Simulation summary

A neutral Sb vacancy (next to 4 In) in InAl2As2Sb (space group P3m1, no. 156) (48-atom cell) was studied in r2SCAN meta-GGA, where its theoretical occupied-unoccupied gap equals 0.000 eV.

Ir substituting for Ti in ilmenite NiTiO3 (space group R-3) (1 in 8) was studied in DFT (PBEsol) (remark: not the ground state), where its theoretical occupied-unoccupied gap equals 0.000 eV.

Within HSE06 hybrid DFT, N substituting for O (site 4 of 4) in SrVSi2O7 (space group Cmcm) (1 in 28) is found to have a theoretical occupied-unoccupied gap of 3.178 eV, a total spin moment ms of the cell of 3 Bohr magnetons and a maximum spin magnetic moment on a single atom of 0.777 Bohr magnetons.

A Zr dopant on a Zn site in stannite-type Cu2ZnSiTe4 (1 in 5) was studied in DFT (PBEsol), where its theoretical occupied-unoccupied gap equals 0.000 eV.